Simulation summary

formula; theory; remark; result
ZrTe3(001) contact to KDyS2(10-14); r2SCAN+rVV10 with HSE06 band edges; "this method failed a lab check: a barrier's change between two metals on one substrate; 4f levels left out"; "electron Schottky barrier 2.59 eV; hole Schottky barrier 0.57 eV"
I4/mmm WSi2(001) on P-4m2 CdZnTe2(001) [zincblende (100)]; r2SCAN+rVV10 with HSE06 band edges; this method failed a lab check: a barrier's change between two metals on one substrate; "electron Schottky barrier 0.69 eV; hole Schottky barrier 0.84 eV"
Pb(110)/1L-PdSe2 contact; r2SCAN+rVV10 with HSE06 band edges; this method failed a lab check: a barrier's change between two contacts, against spectra; "electron Schottky barrier 0.648 eV; hole Schottky barrier 1.597 eV"
film of Te(10-10) on Ba3Nb2O8(01-15); r2SCAN+rVV10 with HSE06 band edges; -; "hole barrier from Te into Ba3Nb2O8 2.74 eV; electron barrier from Ba3Nb2O8 into Te -3.04 eV"
amorphous Si0.6Hf0.4O2 on 4H-SiC; r2SCAN with hybrid band edges; a learned potential made the glass; hole barrier from 4H-SiC into Si0.6Hf0.4O2 2.789 eV
ZrO2/SiGe gate stack; r2SCAN with hybrid band edges; "a learned potential made the glass; this method failed its lab check"; "electron barrier from SiGe into ZrO2 1.451 eV; hole barrier from SiGe into ZrO2 3.116 eV"
amorphous SiO2/largely crystalline HfO2 with a mixed oxide layer of 75% V and 25% Lu; r2SCAN with HSE06's opening; a learned potential made the glass; calculated energy gap of the slab 3.086 eV
largely disordered Al3Zr on amorphous HfO2; r2SCAN; "a learned potential made the glass; this method failed its lab check"; gate electrode EWF 3.587 eV
I41/amd ZrSiO4(100) on R-3m CuInO2(01-12); r2SCAN+rVV10 with HSE06 band edges; -; "hole barrier from ZrSiO4 into CuInO2 -2.32 eV; electron barrier from CuInO2 into ZrSiO4 2.48 eV"
Ga0.6Zr0.4O1.7/Si3Ge gate stack; dielectric-dependent PBE0; "a learned potential made the glass; this method failed its lab check"; calculated insulator bandgap E_g 5.289 eV
YCo5(0001) contact to SiO2(101) (P4_12_12); r2SCAN+rVV10 with HSE06 band edges; this method failed a lab check: a barrier's change between two metals on one substrate; "electron Schottky barrier 1.92 eV; hole Schottky barrier 5.64 eV"
Pm-3m Ni3Si(110) on Cmcm Al2TiO5(010); r2SCAN+rVV10; this method failed a lab check: work of separation; interfacial work of separation 1.59 J m-2